DFT results

PdNb2O6 [C2/m], on the lattice of CuNb2O6
functional: r²SCAN
remark: doubtful: a missing or small moment may come from starting with too little spin, or none
theoretical E_g: 0.34 eV

Au1 C1 Cr1 Sc2 [Cmmm], spins up-up-down
functional: HSE
remark: doubtful: it includes the strain energy of another functional's geometry
ΔE relative to the FM-initialised state: 26.61 meV per Cr atom